First-principles data

r2SCAN on r2SCAN+rVV10 geometries run on clean Cu(111) surface, surface Cu atom (bonded to 9 Cu, and to Ti of the adsorbate; level with the adsorbate-free surface's top heavy atom; one of 3 alike) beside the adsorbed product of the step Ti(NMe2)4 → Ti(NMe2)3* + NMe2*, at a coverage of 1.14/nm² (remark: the product may have lower forms) finished: net Bader charge of the copper atom in the ground state = -0.11 e, net Bader charge of the core-ionized copper atom, core-hole charge included = 0.37 e, spread of initial-state Cu 2p3/2 binding-energy shifts over like sites (maximum minus minimum) = 0.43 eV
r2SCAN with a full core hole run on amorphous ternary oxide containing indium and zinc in a mole ratio of 1 to 3, O atom (neighbours Zn at 1.95 Å (which has 4 O), Zn at 2.07 Å (4 O), Zn at 2.08 Å (4 O), In at 2.11 Å (5 O); 2.44 Å from the defect) at an O vacancy (charge 0; the missing O was bonded to 3 In and 1 Zn; nearest metals In at 2.0 Å, In at 2.0 Å, In at 2.7 Å, Zn at 2.7 Å and Zn at 2.9 Å), broadened by 1 eV, energy scale aligned to the experimental peak of ZnO (remark: such values missed their lab check; a learned potential made the glass; it may ionize in a larger cell) finished: onset energy of the oxygen K-edge NEXAFS spectrum at the 0.25 Mb level = 532.00 eV, normalized first moment of the O K-edge XAS spectrum over 528–548 eV = 538.23 eV, O K-edge NEXAFS peak position (1st of 2) = 534.2 eV, position of the 2nd of 2 oxygen K-edge absorption peaks = 546.3 eV
PBE0-D3(BJ) run on gaseous MoMe6 finished: shortest centre–ligand Mo–C bond length = 2.108 Å, max. Mo-C bond length (central atom to ligand) = 2.169 Å, IAO partial charge of the central Mo atom = 1.31 e, Bader charge of the central Mo atom = 1.82 e
PBEsol ΔSCF on r2SCAN geometries run on elemental silicon, interstitial niobium, charge -1, atom: Si with 4 Si at 2.34 to 2.42 Å and 1 Nb at 2.77 Å, 2.8 Å from the defect (remark: such values missed their lab check; one k-point can split like atoms by about 0.3 eV; the frozen core may make Si's shifts 10 to 20% too large) finished: Si 2p XPS chemical shift relative to the defect-free host = -0.31 eV
RPBE run on CoSi (space group P213), Sn on Co's site (remark: not checked against measurements; may not be converged with the cell's size) finished: formation energy above that of the most favorable Sn site, at the Co-rich extreme where the formation energy of a native defect falls to zero = 4.41 eV, formation energy above that of the most favorable Sn site, at the Si-rich extreme where the formation energy of a native defect falls to zero = 0.96 eV, formation energy relative to the most stable Sn site, at the midpoint of the chemical potential range = 2.69 eV
r2SCAN+rVV10 run on clean W(110) surface, reaction AlMe2(OiPr) → AlC4H10O* + CH3* (AlMe2(OiPr) = isopropoxodimethylaluminium) at a full inhibitor layer of acetylacetone (enol) (bound by Hacac → C5H7O2* + ½ H2; 2.7 per nm²), in-plane cell area 1.48 nm² (remark: not checked against measurements) finished: energy change of reaction from isolated reactants to adsorbed products = -0.31 eV
scalar-relativistic r2SCAN run on isolated system of one neutral neon atom and one neutral lutetium atom, lowest potential curve found, separated-atom asymptote set to zero (remark: not checked against measurements) finished: interatomic potential at 2 Å = 1.103 eV, interatomic potential at 2.2 Å = 0.600 eV, interatomic potential at 2.4 Å = 0.362 eV, interatomic potential at 2.6 Å = 0.214 eV, interatomic potential at 2.8 Å = 0.128 eV, interatomic potential at 3 Å = 0.075 eV
ωB97X-D3(BJ) run on homogeneous gas reaction in which SnCl4 and Si2H6 swap ligands to yield SnHCl3 and SiH3SiH2Cl finished: ΔS_rxn at 298 K and 1 bar = 27.8 J/(mol K), change in zero-point energy on reaction = 0.7 kJ/mol